Calculated properties

aqueous-phase oxidation of GaCl2(H2O)-NH2 (a model cluster for GaN) with Br2 at the Ga-N bond, 3 extra explicit H2O, [etchant] = 1 M, multistep oxidation pathway
functional: ωB97M-V/SMD//B3LYP-D4
remark: this method missed its lab check; the vibrations don't confirm a saddle; includes the metal's uptake of water; the metal may hold too few waters
electronic energy of the second transition state relative to the separated reactants (Br-Br breaks): -18.9 kJ/mol
electronic energy of the fourth transition state relative to the separated reactants (Ga-N breaks): -22.6 kJ/mol

Si–C bond-breaking reaction between H2O and the organosilicate low-k model compound Si(OH)3-CH3 in the aqueous phase, dissociative (D) path, 6 added explicit waters, pure H2O
functional: ωB97M-V/SMD//B3LYP-D4
remark: this method missed its lab check; no saddle was found, so a constrained structure stands in for it
electronic energy of the second transition state relative to the separated reactants (Si-O forms): 93.7 kJ/mol